Calculated properties

At the r2SCAN+rVV10 level, C<sub>7</sub>H<sub>6</sub>ClNO<sub>5</sub> (space group P2<sub>1</sub>) shows a computed direct band gap of 3.85 eV.
According to HSE, Cu2NpI6 (space group C2/m) has a computed band gap E<sub>g</sub> of 0.00 eV.